Computed values

otherwise clean (001) surface of GaAs in the β2(2×4) structure, reaction In(CH3)2* → InCH3* + CH3* (decomposition of an adsorbed fragment; the group's CH3 moves to a surface As atom that is bonded to its site, and its In atom bonds to a surface As atom that is two bonds from its site) at a threefold atom at the trench's edge and the dimer atom that it bears (Ga-CH3 and As-In(CH3)2), lateral cell area of 2.55 nm² by r²SCAN+rVV10 (remark: other bonds change too; the saddle covers only part of the step; the surface rearranged as it relaxed) -> zero-point energy correction to the activation energy -0.04 eV
amorphous SiO2 with 4.1 F per nm², ligand transfer F* + Ga(NMe2)3 → NMe2* + GaF(NMe2)2, which hands NMe2 to a top Si atom (originally bonded to 3 O and 1 F), 1.45 nm² cell by r²SCAN+rVV10 (remark: one patch of a glass that a learned potential made; the saddle may be that of another motion; the surface is metastable, as it has a lower form) -> ΔZPE of activation from the adsorbed state -0.03 eV, ZPE(TS) − ZPE(separated reactants) 0.03 eV
H-terminated Si(100)-(2×1) (one H per dimer atom), etch step (*Si)2(*SiH)SiBr + Br2(g) → (*Si)2SiBr2 + *SiHBr (Br2 breaking the Si-Si dimer bond), 1.18 nm² slab model by r²SCAN+rVV10 -> ZPE correction to Ea (adsorbed state → TS) -0.02 eV, ZPE correction to ETS (referenced to the separated reactants) 0.00 eV, zero-point energy correction to the adsorption energy prior to reaction 0.01 eV
I-terminated Ge(100)-(2×1) (one I per dimer atom), etch step (*Ge)2(*GeI)GeI + HI(g) → (*Ge)(*GeI)GeI2 + *GeH (HI breaking the Ge-Ge back bond), 1.28 nm² slab model by r²SCAN+rVV10 -> ZPE correction to Ea (adsorbed state → TS) -0.06 eV, ZPE correction to ETS (referenced to the separated reactants) -0.06 eV, zero-point energy correction to the adsorption energy prior to reaction 0.01 eV, zero-point vibrational energy (ZPVE) contribution to the reaction energy from isolated reactants to product 0.06 eV